Computed values

Crystal, Space group, System, Method, Remark, Result
CuInSiTe4, I-4, "Co substituting for Cu, 1 in 5", r2SCAN meta-GGA, "doubtful: the run may have ended in a false, metastable or unconverged electronic or spin state", calculated largest energy gap near the Fermi level 0.830 eV; calculated HOMO-LUMO energy gap ΔEHL 0.000 eV
AuIn8(1 0 0) surface, I4/mmm, 14.7 Å thick, HISS, -, E_vac − EF 4.0 eV
Cd6SeTe5, C2, -, HSE06 hybrid DFT, -, calculated largest energy gap near the Fermi level 0.843 eV; calculated HOMO-LUMO energy gap ΔEHL 0.843 eV
Sr3SSe2, Immm, "neutral vacant Se site (Va_Se), 30-atom cell, chemical potentials of the pure elements", PBEsol+D3, doubtful: it includes the strain energy of another functional's geometry, formation energy 5.3 eV
MnRu2As, Fm-3m, "neutral Ru vacancy, 32-atom cell", r2SCAN meta-GGA, -, average outward displacement of the defect's nearest neighbors -0.103 angstrom; largest displacement magnitude among host-lattice atoms 0.168 angstrom
Hf2Pd3Ag, P4mm, "neutral C interstitial, 24-atom cell", HSE06 hybrid DFT, -, N(E) within ~0.4 eV of EF 0.241 states/eV per atom
Rh2O3(II)-type Al2O3, -, "Ir-for-Al substitution (Ir_Al), 1 of 16 replaced", r2SCAN+D3(BJ), doubtful: it includes the strain energy of another functional's geometry, substitutional energy 7.5 eV
SrLaAuSTe2, Cmcm, -, SevenNet-l3i5 (machine-learned potential), -, min. optical phonon freq. at Γ (imag. as negative) -25.46 cm⁻¹
Cd3ZnS3Te, Cm, -, Stillinger-Weber (force field), -, average volume per atom 26 Å3/atom
Bi2Pt2O7, Fd-3m, "Ga substituting for Pt, 1 in 8", MS0, doubtful: it includes the strain energy of another functional's geometry, substitutional energy -3.0 eV
Ge3Si, Pmma, "Sb-for-Ge substitution (Sb_Ge) (site 1 of 3), 1 of 24 replaced", DFT-LDA, doubtful: it includes the strain energy of another functional's geometry, substitutional energy 0.9 eV
Ti4TaAl5, P2/m, "(110) surface, 10.3 Å film", r2SCAN meta-GGA, -, E_vac − EF 3.8 eV
Sb16TeSe5, P2/m, -, rev-vdW-DF2, -, formation enthalpy -0.1 eV atom⁻¹
SnGe2Si5, Amm2, -, HISS+SOC, -, calculated largest energy gap near the Fermi level 0.494 eV; calculated HOMO-LUMO energy gap ΔEHL 0.494 eV
PtCu, Pmc2_1, "Au-for-Pt substitution (Au_Pt) (next to 9 Cu and 3 Pt), 1 of 12 replaced", r2SCAN+SOC, -, N(E) within ~0.4 eV of EF 0.640 states/eV per atom
NaBeP, P-6m2, -, MACE-MPA-0 (machine-learned potential), -, elastic constant C44 25.44 GPa; Poisson's ratio (Voigt–Reuss–Hill average) 0.226